compound & space group & system & theory & remark & result \\
\hline
cinnabar-type HgTe & - & substitutional I on the Te site, in the growth that favours it most & r2SCAN+rVV10 with HSE06 band edges & further charges may be stable & formation energy with Fermi level at valence band top (charge +1) 0.17 eV; formation energy with Fermi level at valence band top (charge -1) 2.02 eV \\
Zn₂Si₂As₃P & C2, no. 5 & substitutional O on the P site, in the growth that favours it most & r2SCAN with HSE06 band edges & - & formation energy with Fermi level at valence band top (charge +1) 1.32 eV; formation energy with Fermi level at valence band top (charge 0) 3.06 eV; formation energy with Fermi level at valence band top (charge -1) 3.54 eV \\